Calculated properties

| crystal | case | functional | remark | ΔE$_{seg}$ (reference: solute at its most stable site in bulk Mo, negative = favourable) [eV] |
|---|---|---|---|---|
| O solute occupying an interstitial site at a Σ75 (3 $\bar{4}$ 0)/(2 $\bar{1}$1 10) asymmetric boundary in bcc Mo, θ = 52.2° | site 119 of 142, sorted from most to least stable with an ML potential, 0.67 solute atoms nm⁻² | PBEsol | not checked against measurements | -0.87 |